tetragonal Ni3PtFe2V2 (I4mm, no. 107) by PET-OMat-S (machine-learned potential) → lowest q = 0 optical phonon frequency ν_opt (minus sign if imaginary) 114.3 cm-1
orthorhombic Au2YMg (Amm2, no. 38) by OFR2 → enthalpy of formation -0.69 eV atom⁻¹